First-principles data

[HSE] ordered Cu₂Te₂.₅Se₀.₅ (Pmmn): calculated E_gap = 0.00 eV
[GGA-PBEsol] Ca₅Si₃ (I4/mcm), (103) face: E_surf = 0.92 J/m²